HSE predicts that a chromium-for-magnesium substitution in ordered Mg$_{0.75}$Hg$_{0.25}$Se (P-43m, no. 215) has a (+2/+1) thermodynamic transition level above the valence band edge of 0.01 eV, a (+2/+1) thermodynamic transition level below the conduction band edge of 2.32 eV, a (+1/0) thermodynamic transition level above the valence band edge of 0.82 eV and a donor ionization energy (+1/0) of 1.51 eV.